DFT results

Crystal, Case, Functional, Remark, Result
OH-terminated amorphous InGaZnO4 (6.9 OH nm⁻²), "C atom (in C7H11NZr; bonded to 3 H and N; one of 2 alike) of the adsorbed product of the step O-H* + O-Zr(C5H5)(NMe2)2* → (O)2Zr(C5H5)(NMe2)* + HNMe2 (earlier: ZrCp(NMe2)3 binds at O-H and loses NMe2 as HNMe2), coverage 0.86 per nm²", HSE06 ΔSCF on r2SCAN+rVV10 geometries, "not checked against measurements; one small patch, and a learned potential made the glass; the surface is metastable, as it has a lower form; the product may have lower forms", core-level C 1s binding-energy shift (relative to C bonded to 3 H and N in gaseous ZrCp(NMe2)3) 0.11 eV
clean (001) face of ZrO2 in the monoclinic phase, "C atom (in C2H5S; bonded to 2 H, C and S) of reacted EtSH (split into C2H5S (on Zr) and H (on O)), coverage 0.93 per nm²", r2SCAN ΔSCF on r2SCAN+rVV10 geometries, "not checked against measurements; the surface is metastable, as it has a lower form; other products may be lower", "core-level C 1s binding-energy shift (relative to C bonded to 2 H, C and S in gaseous EtSH) -1.24 eV; initial-state part of the C 1s shift (relative to C bonded to 2 H, C and S in gaseous EtSH) 0.34 eV; final-state (screening) part of the C 1s shift (relative to C bonded to 2 H, C and S in gaseous EtSH) -1.58 eV"
OH-terminated amorphous SiO2 (4.1 OH nm⁻²), "C atom (in a molecule with no bond to the surface; bonded to H, 2 C and Ru; one of 4 alike) of intact adsorbed tricarbonyl(1,3-cyclohexadiene)ruthenium, coverage 0.69 per nm²", PBEsol ΔSCF on r2SCAN+rVV10 geometries, "not checked against measurements; one small patch, and a learned potential made the glass; the surface is metastable, as it has a lower form", "core-level C 1s binding-energy shift (relative to C bonded to H, 2 C and Ru in gaseous Ru(chd)(CO)3, a mean over 4 such atoms) -0.74 eV"
hydroxylated m-HfO2(-111) with terminal and bridging OH coverages of 2.3 and 2.3 nm⁻², "C atom (bonded to 2 H and 2 C; one of 2 alike) of intact adsorbed BuNH2, coverage 0.76 per nm²", PBEsol ΔSCF on r2SCAN+rVV10 geometries, not checked against measurements, "core-level C 1s binding-energy shift (relative to C bonded to 2 H and 2 C in gaseous BuNH2, a mean over 2 such atoms) -0.35 eV"